Computed values

- La3RhAg2In3 in P31m, neutral Ag vacancy, 27-atom cell: r2SCAN meta-GGA average outward displacement of the defect's nearest neighbors -0.016 Å, largest host-atom relaxation distance 0.060 Å
- Pd3Te4 in C2/m, neutral Pd monovacancy (7-fold site), 28 atoms per supercell: r2SCAN meta-GGA average outward displacement of the defect's nearest neighbors -0.026 Å, largest host-atom relaxation distance 0.190 Å